Calculated properties

PBEsol predicts that the (11-20) surface plane of PtPd2Ge4 (platinum palladium germanide) (space group R-3m, #166) (9.8 Å film) has an average DOS within approximately ±0.2 eV of the Fermi level of 0.368 states/eV per atom.

PBEsol gives intermetallic CoPt2Ni (space group R-3m, #166) a longitudinal sound speed in the polycrystalline material of 5.031 km s⁻¹, a transverse sound velocity vt of the polycrystalline aggregate of 2.683 km s⁻¹ and a θD from elastic constants of 379.2 K.

PBEsol predicts that Li substituting for Fe (8-fold site) in Fe5Si3 (space group P63/mcm) (10% Li) has an average DOS within approximately ±0.4 eV of the Fermi level of 0.807 states/eV per atom, a spin polarization near EF of -20.98 %, a total magnetic moment per cell of 10.94 Bohr magnetons and a max. atomic spin moment ms of 1.501 Bohr magnetons.

r2SCAN predicts that Zr5V2C2N5 (space group P1, #1) has a lattice parameter a of 3.172 Å, a cell length b of 7.182 Å and a lattice constant c of 7.785 Å.

r²SCAN+SOC gives the intermetallic RuIr5 (110) surface (space group P4/mmm, #123) (5.7 Å film) (remark: doubtful: it includes the strain energy of another functional's geometry) a surface energy of 3.17 J/m².

HISS+SOC predicts that the (100) surface plane of CsBeF3 (cesium beryllium fluoride) (space group P212121, #19) (9.6 Å film) has an ionization potential of 9.25 eV.

PBEsol predicts that intermetallic Fe3Co2Pt (space group P-3m1, #164) has an average DOS within approximately ±0.2 eV of the Fermi level of 1.054 states/eV per atom, a spin polarization near EF of -72.88 %, a single-crystal elastic constant C11 of 351.9 GPa, a single-crystal elastic constant C12 of 160.2 GPa, a single-crystal elastic constant C13 of 132.8 GPa and a single-crystal elastic constant C33 of 385.6 GPa.

r2SCAN predicts that a sheet of TiSn3S8 (space group P2/m) (2 layers) has an electron effective mass of 0.45 m_0.